gas-phase reaction AlH2Me → AlHMe + H
functional: a collision-limit estimate on PBE0-D3(BJ)
remark: not checked against measurements
log10 of an upper bound on the high-pressure rate constant in s⁻¹ at 200 °C: -19.8
log10 of an upper bound on the high-pressure rate constant in s⁻¹ at 300 °C: -13.3
log10 of an upper bound on the high-pressure rate constant in s⁻¹ at 400 °C: -8.8

dissociative electron capture by gaseous GeBr3I to give GeBr2I + Br⁻
functional: B2GP-PLYP-D3(BJ)//ωB97X-D3(BJ)
remark: not checked against measurements
thermochemical reaction threshold ΔE(0 K): -0.22 eV

CoAl [#221], S bound to the Co vacancy, S coordination: 8 Al + 6 Co
functional: PBEsol on rescaled r2SCAN geometries
remark: not checked against measurements; run without spin, though r2SCAN would give the crystal moments; the small cell strains the interstitial, raising its energy
Eb of interstitial S to the vacancy (no ZPE, Eb > 0 for attraction): 3.39 eV
S–vacancy binding energy (relative to interstitial S, positive for attraction, with r2SCAN ZPE correction): 3.44 eV

wurtzite AlN, H–C complex (H_i–C_N), charge 0, atom: N with 4 Al at 1.87 to 1.89 Å, 3.2 Å from the defect
functional: r2SCAN ΔSCF
remark: such values missed their lab check
binding-energy shift of the N 1s photoemission peak from its position in the defect-free material: -0.04 eV
initial-state contribution to the N 1s core-level shift relative to the perfect crystal: -0.05 eV
screening contribution to the N 1s binding-energy shift with respect to the pristine crystal: 0.01 eV

the Σ5 (310)[001] symmetric tilt grain boundary in bcc Mo, pulled along its normal at 0 K with the lateral lattice held, 26-site bicrystal 3.2 Å across at its narrowest with boundaries 13 Å apart, 450 eV cutoff, strain counted from the clean bicrystal's length, tension positive
functional: RPBE
normal stress σ at a strain of 0%: -0.6 GPa
normal stress σ at a strain of 3%: 9.7 GPa
normal stress σ at a strain of 6%: 18.0 GPa
normal stress σ at a strain of 9%: 24.1 GPa
normal stress σ at a strain of 12%: 28.6 GPa
normal stress σ at a strain of 13.5%: 30.1 GPa

an O vacancy near the interface of SiO2 on Si0.75Ge0.25(001) strained to Si, 4.5 Å into the amorphous SiO2 from interface 2, at a site bonded to 2 Si
functional: HSE06
remark: one site in one model; not converged with the cell's size; this method missed its lab check
effective Hubbard correlation energy U of the defect at charge +1: -2.02 eV

Hf_Al in Al3Sc(111) (Al/Sc-terminated, site depth 2.5 Å)
functional: r2SCAN+rVV10 on rescaled rev-vdW-DF2 geometries
remark: the same calculation in rev-vdW-DF2 missed its lab check on pure metals
substitution energy of Hf for Al relative to bulk Hf and bulk Al: 1.10 eV
energy of the impurity at this site relative to the same kind of site 4.9 Å deep (negative means more stable here): -0.17 eV

CH2CHC adsorbed on Ru(10-11)
functional: r2SCAN+rVV10//rev-vdW-DF2
remark: the same calculation in rev-vdW-DF2 missed its lab check
formation energy w.r.t. CH4(g) + H2(g): 1.99 eV

gaseous MnI(CO)5
functional: PBE0-D3(BJ)
permanent dipole moment: 2.76 D
ε_HOMO: -6.99 eV
computed ε_LUMO − ε_HOMO: 4.75 eV
vibrational zero-point energy: 117.5 kJ/mol
standard molar entropy at 298 K: 476 J/(mol K)
harmonic frequency of the mode with the highest IR intensity: 2151 cm^-1

amorphous indium-gallium oxide (1:2 In:Ga), Ga atom (bonded to 5 O; 3.11 Å from the defect) at interstitial H (charge -1; as H on metal; nearest metals Ga at 1.5 Å, In at 3.0 Å, In at 3.0 Å, Ga at 3.1 Å and Ga at 3.2 Å)
functional: HSE06 on r2SCAN geometries
remark: such values missed their lab check; a learned potential made the glass; usually not the lowest form at this charge
gallium-71 quadrupolar coupling C_Q: 18.3 MHz

bare monoclinic WO3(001), ordered monolayer of the amine C10H6F17N (R-NH2 → RNH2*, R = 1H,1H,2H,2H-perfluorodecyl), 1.84 molecules per nm², 1 per cell
functional: rev-vdW-DF2
remark: this kind of calculation missed its lab check; such tilts were far too large
θ_tilt of the chains (vs surface normal): 63 °

three-coordinated Si defect (2 × N, 1 × O neighbors) near the interface of Si(001) with Si4O5N2, 4.1 Å into the amorphous Si4O5N2 from interface 1, total charge 0, reaction: Si-Cl + H2O → Si-OH + HCl
functional: HSE06 + transition-state theory with a kT/h prefactor
remark: one path at one site in one model; an end point may not be fully relaxed; not checked against measurements
log10 of the ZPE-corrected reverse rate constant in s⁻¹ at 125 °C: 2.5
log10 of the ZPE-corrected reverse rate constant in s⁻¹ at 400 °C: 7.0

β-ZrI2
functional: optB88-vdW//rev-vdW-DF2
remark: not checked against measurements
ΔGf(200 °C) from Zr(s) and I2(g, 1 bar), harmonic approximation: -0.939 eV/atom
ΔGf(300 °C) from Zr(s) and I2(g, 1 bar), harmonic approximation: -0.881 eV/atom
ΔGf(400 °C) from Zr(s) and I2(g, 1 bar), harmonic approximation: -0.823 eV/atom

zincite (ZnO), N–Cu complex (N_O–Cu_Zn), charge +2, spin 1, about Cs symmetry, nucleus: Zn with 3 O at 1.95 Å and 1 N at 2.13 Å, 2.13 Å from the atom with the most spin
functional: HSE06
remark: the isotropic part lacks core polarization
isotropic hyperfine coupling constant of ⁶⁷Zn: 3.99 MHz
Zn-67 anisotropic HFCC A_dip (A∥ = A_iso + 2A_dip): 1.13 MHz

interstitial oxygen in amorphous indium gallium zinc oxide (In:Ga:Zn = 1:3:2), at a site where it rests at charge 0 as a peroxide ion, with O bonded to Zn at 1.98 Å, Zn at 2.07 Å, and O bonded to Ga at 1.85 Å, Ga at 2.13 Å
functional: DD-PBE0
remark: a learned potential made the glass; not checked against measurements, and a related check on crystals missed; one site in one model; includes a lasting rearrangement of the glass
(2-/0) charge transition level below the CBM: 1.63 eV
(2-/0) charge transition level above the VBM: 2.44 eV

bare TiN(100), reaction WF6 → WF5* + F* at a full inhibitor layer of acetic acid (bound by AcOH → C2H3O2* + ½ H2; 5.6 per nm²), 1.78 nm² cell
functional: optB88-vdW//r2SCAN+rVV10
remark: not checked against measurements; other bonds change too; the inhibitors move aside, over an unknown barrier
ΔE_rxn (separated reactants → adsorbed products): -0.72 eV